Computed values

Task: estimate the B3LYP-D4/C-PCM with no outer waters result for [TiF$_5$(OH)]2− in water (octahedral, singlet).
Answer: shortest Ti–F bond length 1.882 Å, largest titanium–fluorine bond distance 1.916 Å and d(Ti–OH) 1.917 Å